DFT results

transition state of the gas-phase reaction Ru(cyclo[CHCHCHCHN])(EtCp) + Si(NH2)4 → Ru(cyclo[CHCHCHCHN])(NHSi(NH2)3) + EtCpH, singlet path; second reactant: a molecular model of an amino group; surface modeled: silicon nitride; EtCpH: 1-ethylcyclopentadiene; ωB97X-D3(BJ) (remark: another of the model's groups binds in the highest saddle, which may lie too low); bond-forming H···C distance 1.32 angstrom; Mayer bond index for the forming H-C bond 0.58
transition state of the gas-phase protolysis ScCp3 + CH3OH → Sc(CH3O)Cp2 + CpH, singlet PES; ωB97X-D3(BJ); bond-forming H···C distance 1.34 angstrom; Mayer bond index for the forming H-C bond 0.55
the transition state of the gas-phase protolysis Al(CH3)3 + CH3SH → Al(CH3S)(CH3)2 + CH4, singlet path; ωB97X-D3(BJ); bond-forming H···C distance 1.55 angstrom; Mayer bond index for the forming H-C bond 0.28
product-side complex in the gas-phase protolytic ligand exchange Rh(CH2CHCH2)(CO)2 + HBr → RhBr(CO)2 + CH3CHCH2, spin multiplicity 1; ωB97X-D3(BJ); r(H–C) for the bond made in the reaction 1.10 angstrom; H-C Mayer bond order (bond formed by the reaction) 0.96
transition state for conversion of Al(C2H5)2(CH3O) and CH3OH into Al(C2H5)(CH3O)2 and C2H6 by homogeneous vapor-phase protonolysis, singlet PES; ωB97X-D3(BJ); bond-forming H···C distance 1.50 angstrom; Mayer bond index for the forming H-C bond 0.33
transition state of the gas-phase protolysis TaH3Cp2 + CH3SH → TaH3(CH3S)Cp + CpH, singlet PES; ωB97X-D3(BJ); bond-forming H···C distance 1.33 angstrom; Mayer bond index for the forming H-C bond 0.49
the transition state of the gas-phase protolysis In(CH3)3 + (CH3)2NNH2 → In(CH3N(CH3)NH)(CH3)2 + CH4, singlet path; ωB97X-D3(BJ); bond-forming H···C distance 1.42 angstrom; Mayer bond index for the forming H-C bond 0.51
the reactant complex of the gas-phase protolysis Ta(CH3)3Cl2 + CH3OH → Ta(CH3O)(CH3)2Cl2 + CH4, singlet; ωB97X-D3(BJ); r(H–C) for the bond made in the reaction 2.30 angstrom; H-C Mayer bond order (bond formed by the reaction) 0.00
the reactant complex of the gas-phase protolysis Pt(CH3)2CpF + HF → Pt(CH3)CpF2 + CH4, singlet; ωB97X-D3(BJ); r(H–C) for the bond made in the reaction 3.95 angstrom; H-C Mayer bond order (bond formed by the reaction) 0.00
transition state of the gas-phase protolysis Ru(CH2CHCH2)2(cod) + HCl → Ru(CH2CHCH2)(cod)Cl + CH3CHCH2, singlet path, step 1 of 2; cod: 1,5-cyclooctadiene; ωB97X-D3(BJ); r(H–C) for the bond made in the reaction 1.35 angstrom; H-C Mayer bond order (bond formed by the reaction) 0.42
the product complex of the gas-phase protolysis Pt(MeCp)(CH3)3 + PH3 → Pt(CH3)3(PH2) + MeCpH, singlet; MeCpH: 1-methylcyclopentadiene; ωB97X-D3(BJ); r(H–C) for the bond made in the reaction 1.10 angstrom; H-C Mayer bond order (bond formed by the reaction) 0.92
the product complex of the gas-phase protolysis NiCp(NO) + CH3OH → Ni(CH3O)(NO) + CpH, singlet; ωB97X-D3(BJ) (remark: spin-contaminated); r(H–C) for the bond made in the reaction 1.11 angstrom; H-C Mayer bond order (bond formed by the reaction) 0.88
the transition state of the gas-phase reaction Ru(cyclo[CHCHCHCHN])(EtCp) + C6H5OH → Ru(OC6H5)(cyclo[CHCHCHCHN]) + EtCpH, singlet path; second reactant: a molecular model of a phenolic hydroxyl; surface modeled: an oxidised carbon mask, or a resist; EtCpH: 1-ethylcyclopentadiene; ωB97X-D3(BJ); bond-forming H···C distance 1.34 angstrom; Mayer bond index for the forming H-C bond 0.52